At the DFT (r2SCAN) level, a (010)-oriented surface of orthorhombic Al₃CuCoRh [Amm2] (6.2 Å film) shows a density of states within about 0.2 eV of the Fermi level of 0.382 states/eV per atom.

At the DFT (PBEsol) level, a (110) film of MgInSnBi (about 7 Å thick (on the ordered crystal's own axes), with Cd for the outermost In) shows a density of states within about 0.2 eV of the Fermi level of 0.580 states/eV per atom.

According to DFT (r2SCAN), monoclinic Ni₃Pt₂Co₂ [C2/m] has a density of states within about 0.4 eV of the Fermi level of 1.036 states/eV per atom, a spin polarisation near the Fermi level of -70.95 % and a largest spin moment on one atom of 1.992 μB.

At the vdW-DF3-opt2 level, a (100)-oriented film of Zn₂Ge₃O₈ (about 10 Å thick (on the ordered crystal's own axes), with Cd for the outermost Zn) shows an electron affinity of 3.54 eV.

At the DFT (PBEsol) level, a neutral Ge-on-Nb antisite in half-Heusler IrNbGe (24-atom cell, from the pure elements) shows a formation energy of 1.86 eV.

At the hybrid DFT (HSE06) level, a (001)-oriented surface of monoclinic BeP₂ [C2/c] (11.2 Å film) shows a surface energy of 1.49 J/m².

According to AM05, a Se dopant on a N site (5-fold site) in tetragonal Rb₂N₃I [P4/mbm] (1 in 12) has a net spin moment of the cell of 1 μB and a largest spin moment on one atom of 0.280 μB.

According to WC, orthorhombic In₂ZnPdIr₂Ti₃ [Amm2] has a density of states within about 0.4 eV of the Fermi level of 0.642 states/eV per atom.